MnNi5 [Cmmm] | r²SCAN | stiffness matrix element C44 144 GPa | stiffness matrix element C55 146 GPa | stiffness matrix element C66 142 GPa
Al₃IrNi₂Ti₃ [P6̄2m] | r²SCAN | average spin moment per Ti atom including induced moments 0.38 Bohr magnetons | average spin moment per Ni atom including induced moments 0.28 Bohr magnetons